formula & system & theory & remark & excess energy of N on a substitutional site over the most favorable N configuration there [eV] & relative energy of interstitial N, referenced to the most stable N state there [eV] \\
\hline
diffusion of N through the fcc Ag lattice & - & r2SCAN & this method missed its lab check & 0.69 & 0.00 \\
N diffusion along the coincidence interface of Ru(0001) with N-terminated wurtzite AlN(000-1) & 4:3 coincidence cell, rotation angle 30°, AlN strained by 0.5% and 0.5% & PBEsol & the same calculation in r2SCAN missed its lab check; an idealized interface & 0.16 & 0.00 \\
N transport along the Σ11 (113)/[1$\bar{1}$0] symmetric tilt grain boundary in face-centred cubic Cu & - & r2SCAN & this method missed its lab check & 0.75 & 0.00 \\
N diffusion along the coincidence interface of Cu(111) with bcc Ta(110) & CSL-type match of 14:10 surface cells, in-plane rotation 10.2°, Ta strain 3.1% and -2.7% & PBEsol & the same calculation in r2SCAN missed its lab check; an idealized interface; the defect probably lies lower away from the interface & 0.88 & 0.00 \\